Computed values

compound, symmetry, theory, result
orthorhombic CrMn2Si6, C222, r2SCAN, quadrupole coupling size (Mn) 3.16 MHz; highest NQR line (Mn) 0.947 MHz
Ti3Zn, I4/mmm, r2SCAN, nearest neighbours (Ti–Ti) 2.78 Å; nearest neighbours (Ti–Zn) 2.78 Å